Simulation summary

Compound; Space group; Case; Method; Distance between the B-N neighbours that the load stretches most (at 12.5% tensile strain) [Å]; Distance between the B-N neighbours that the load stretches most (at 15% tensile strain) [Å]
BN; P63mc; wurtzite structure, in tension along [2-1-10], other stresses relaxed; r2SCAN; 1.691; 1.720